Ni5B [#63] | r2SCAN | mass per unit volume 8.74 g/cm³ | energy above the convex hull of competing phases 67 meV atom⁻¹ | E_coh 5.00 eV/atom | electronic DOS g(E_F) 0.91 per eV per atom
LiSc2Si2 [#127] | PBE | mass per unit volume 2.81 g/cm³ | energy above the convex hull of competing phases 54 meV atom⁻¹ | E_coh 4.42 eV/atom | electronic DOS g(E_F) 0.70 per eV per atom
LiPdRhF6 [#146] | PBE | mass per unit volume 4.65 g/cm³ | energy above the convex hull of competing phases 22 meV atom⁻¹ | E_coh 3.70 eV/atom
Ca2Co2O5 [#46] | r2SCAN+U | mass per unit volume 4.32 g/cm³ | energy above the convex hull of competing phases 71 meV atom⁻¹ | electronic DOS g(E_F) 0.09 per eV per atom
Cs2CuInBr6 [R-3m] | r2SCAN+rVV10 | mass per unit volume 4.89 g/cm³ | energy above the convex hull of competing phases 19 meV atom⁻¹ | E_coh 3.06 eV/atom
Sc4Ti4V3Ir5 [#215] | PBE | mass per unit volume 9.51 g/cm³ | energy above the convex hull of competing phases 113 meV atom⁻¹ | E_coh 6.23 eV/atom | electronic DOS g(E_F) 0.77 per eV per atom
Fe3MoO6 [R-3] | r2SCAN+U | mass per unit volume 5.63 g/cm³
CoGa2S4 [I-4] | r2SCAN | mass per unit volume 3.75 g/cm³ | energy above the convex hull of competing phases -27 meV atom⁻¹ | E_coh 3.92 eV/atom
BaHgCdSb2 [#62] | r2SCAN | mass per unit volume 7.20 g/cm³ | energy above the convex hull of competing phases 35 meV atom⁻¹ | E_coh 2.32 eV/atom | electronic DOS g(E_F) 0.041 per eV per atom
KIF [#139] | r2SCAN+rVV10 | mass per unit volume 3.80 g/cm³ | energy above the convex hull of competing phases 65 meV atom⁻¹ | E_coh 3.00 eV/atom
Tl3(CO3)Cl [#8] | PBEsol | mass per unit volume 7.03 g/cm³
Ba2Au2O5 [#84] | PBE | mass per unit volume 7.73 g/cm³ | E_coh 4.20 eV/atom